N_O in a-InGaZnO4, at an O site originally bonded to Ga at 1.88 Å, Zn at 2.06 Å, Ga at 2.15 Å, In at 2.18 Å
functional: HSE06 hybrid DFT
remark: a learned potential made the glass; not checked against measurements, and a related check on crystals missed; a single hole may be bound too weakly; one site in one model; may include the glass's own relaxation; includes a lasting rearrangement of the glass
(0/+) thermodynamic transition level below the conduction band edge: 1.01 eV
(0/+) thermodynamic transition level above the valence band edge: 1.34 eV